Zr₃FeAl₃Si₂ (space group P31m), neutral Fe antisite on the Zr site, 27-atom supercell, elemental reference states by HSE06 (remark: doubtful: it includes the strain energy of another functional's geometry) => formation energy E_f 1.16 eV
CoAl11 (space group P-3m1) by MS-PBEl => average DOS within approximately ±0.4 eV of the Fermi level 0.442 states/eV per atom, spin polarisation near the Fermi level -11.60 %, largest local spin magnetic moment μ_spin 0.856 μ_B